Simulation summary

At the WC level, ordered AlAs<sub>0.5</sub>Sb<sub>0.5</sub> (P-4m2) shows a m<sub>e</sub>* of 0.09 mₑ.

According to MACE-MPA-0 (machine-learned potential), CrMnGe<sub>2</sub> (Fm-3m) (remark: without LO-TO splitting) has a maximum zone-center phonon frequency (no LO-TO splitting) of 139 cm-1.

According to DFT-PBE, ScBiO<sub>3</sub> (R3m) has an E<sub>f</sub> of -2.34 eV atom⁻¹.

At the DFT-PBEsol level, LaBiAl2O6 (I-42m) shows an E<sub>f</sub> of -2.77 eV atom⁻¹.

At the DFT-PBE level, CoPtFeMn (Pmmm) shows an E<sub>f</sub> of -0.10 eV atom⁻¹.

At the rigid-ion Morse (force field) level, Ruddlesden-Popper ZrSr<sub>2</sub>O<sub>4</sub> (I4/mmm) ((001) biaxial strain, ε<sub>∥</sub> = -4.5%, ε<sub>⊥</sub> = 0) shows a total energy per atom referenced to zero strain of 83.10 meV per atom and a half-trace of the in-plane stress tensor (compression negative) of -21.56 GPa.

At the DFT-PBE level, MoWGeSi<sub>3</sub> (Amm2) shows an a-axis lattice constant of 4.604 Å, a b-axis length of 4.601 Å, a lattice parameter c of 7.969 Å, a density of 8.591 g/cm³, an average distance from each atom to its closest neighbor of 2.622 Å and a distance from molybdenum to the closest atom in its first coordination shell of 2.642 Å.

At the DFT-PBE level, MoAg (Cmmm) shows a volume of 16.4 Å³ per atom.

At the DFT-PBEsol level, YLaO<sub>3</sub> (P3m1) (at a pressure of 2.5 GPa) shows a lowest ω<sub>opt</sub>(Γ) (< 0 if imaginary) of 123.5 cm-1 and an average high-frequency dielectric constant of 4.737.

According to PET-OMat-S (machine-learned potential), Nb2CN (Pmmn) (+1% uniaxial strain along [001]) has a volume of 11.4 Å³ per atom.

According to DFT-PBEsol, BiInF<sub>4</sub> (Cmmm) has a volume of 21.2 Å³ per atom.

At the optB88-vdW level, SbI<sub>3</sub>Cl<sub>8</sub> (P-1) (+1% axial strain along [100] at fixed cross-section) (remark: doubtful) shows an orientationally averaged effective hole mass (harmonic average) of 3.201 mₑ.

At the LDA+U level, CrVO4-type PVO<sub>4</sub> (FM state) shows a magnetization M of 0.33 μB/atom.

According to PBE+D3(BJ), InSbTe<sub>3</sub> (R3m) (+2% axial strain along [11-20] at fixed cross-section) has a computed energy band gap of 0.00 eV.

According to DFT-PBEsol, CsYHgSe3 (Cmcm) (-1% biaxial strain in the (001) plane) has an orientationally averaged effective hole mass (harmonic average) of 0.393 mₑ, a total energy per atom referenced to zero strain of 1.211 meV per atom and a half-trace of the in-plane stress tensor (compression negative) of -0.610 GPa.

According to DFT-PBE, Al3PAsSb (Cm) has a volume of 24.5 Å³ per atom.

At the DFT-PBEsol level, Sn<sub>3</sub>CdTe<sub>4</sub> (P-43m) shows a volume of 42.0 Å³ per atom.

According to SevenNet-l3i5 (machine-learned potential), AlInSe<sub>3</sub> (P6<sub>3</sub>/mmc) has a C<sub>44</sub> of 27.29 GPa.

According to PET-OMAD-S (machine-learned potential), V<sub>6</sub>PN<sub>2</sub> (P312) has a volume of 11.5 Å³ per atom.

At the rVV10 level, ordered In<sub>0.5</sub>Al<sub>0.5</sub>P (P-4m2) (ε<sub>biax</sub> = +1% in the (001) plane) shows a volume of 24.0 Å³ per atom.

At the LAK level, CdPb<sub>3</sub>Se<sub>4</sub> (R-3m) (remark: doubtful: it includes the strain energy of another functional's geometry) shows an E<sub>f</sub> of -0.68 eV atom⁻¹.

At the DFT (LDA) level, 2H-SiC ((0001) biaxial strain, ε<sub>∥</sub> = +3%, ε<sub>⊥</sub> = 0) shows a computed energy band gap of 2.29 eV. Experiment gives unstrained SiC (2H, P63mc) a band gap of 3.3 eV.

According to SevenNet-l3i5 (machine-learned potential), TiHfGaCuO<sub>6</sub> (R3) has an E<sub>f</sub> of -2.34 eV atom⁻¹.

According to DFT-PBEsol, Zr<sub>2</sub>PbBaO<sub>6</sub> (Pmm2) (under uniaxial strain of -0.8% in the [001] direction) has a volume of 14.5 Å³ per atom.